PBE gives a carbon-for-oxygen substitution in CsOs2O6 (I4_1/amd) (substitution level 1/24) (remark: doubtful: it includes the strain energy of another functional's geometry) a substitutional energy of 3.7 eV.

MACE-MPA-0 (machine-learned potential) gives a hafnium-for-tungsten substitution in WMo2C3 (P-6m2) (substitution level 1/4) a substitutional energy of 0.0 eV.

PBE gives a tin-for-bismuth substitution in Rb2Sc2Bi2S (I4/mmm) (substitution level 1/10) a substitutional energy of 0.6 eV.

WC predicts that a nickel-for-palladium substitution in PdPb2 (I4/mcm) (substitution level 1/8) (remark: doubtful: it includes the strain energy of another functional's geometry) has a substitutional energy of 1.2 eV.

r²SCAN predicts that a silicon-for-phosphorus substitution in CaCuP (P6_3/mmc) (substitution level 1/8) has a substitutional energy of 1.6 eV.

LDA predicts that a phosphorus-for-selenium substitution in Sn2SeO3 (R-3m) (substitution level 1/4) (remark: doubtful: it includes the strain energy of another functional's geometry) has a substitutional energy of 2.3 eV.

PBE predicts that an arsenic-for-tellurium substitution in PtTe2 (P-3m1) (substitution level 1/18) has a substitutional energy of 0.3 eV.

r²SCAN gives Ta substituting for Sc in B2 ScAg (Pm-3m) (1 in 16) a substitutional energy of 2.4 eV.

MACE-MPA-0 (machine-learned potential) predicts that a tantalum-for-zirconium substitution (site 1 of 2) in HfZr3O8 (I-42m) (substitution level 1/12) has a substitutional energy of 1.2 eV.

PBEsol predicts that an aluminum-for-zinc substitution in rocksalt ZnO (Fm-3m) (substitution level 1/16) has a substitutional energy of -2.4 eV.

r²SCAN gives a tin-for-indium substitution in CuPt-type InAlP2 (substitution level 1/7) (remark: doubtful: it includes the strain energy of another functional's geometry) a substitutional energy of 1.6 eV.

PET-OMat-S (machine-learned potential) gives Cl substituting for B in AlB2-type HfB2 (P6/mmm) (1 in 16) a substitutional energy of 7.2 eV.